Calculated properties

formula & case & functional & remark & result \\
\hline
thermal ALD of Ru on Ru(0001) from Ru(CH3)Cp(CO)2, then CH3CH2I, then H2 & doses: 10 Pa for 2 s then 100 Pa for 10 s then 100 Pa for 10 s, with 5 s purges & a mean-field microkinetic model on RPBE//rev-vdW-DF2 (worse than guessing on published processes) & this model missed its lab check; the model has no sink for the precursor's carbon, so any that stays limits growth; no growth of Ru, with solid C favoured; that may be false, as this functional puts deposition too far uphill; not yet steady & net Ru growth per cycle (100 °C) 0.0080 atoms/nm² \\
thermal atomic layer deposition of RuSi from sequential pulses of RuF5 and then SiH3N(CH3)2 on the Ru/Si-terminated (110) surface of CsCl-type RuSi & doses: 10 Pa for 2 s then 100 Pa for 10 s, with 5 s purges & a mean-field microkinetic model on optB88-vdW//rev-vdW-DF2 (worse than guessing on published processes) & this model missed its lab check; some by-products' volatility is assumed; saturation is unsure, as dense layers rebuild the surface; no growth of RuSi, with solid C favoured; that may be false, as this functional puts deposition too far uphill & net Ru growth per cycle (100 °C) 0.097 atoms/nm²; net Si growth per cycle (100 °C) 0.040 atoms/nm² \\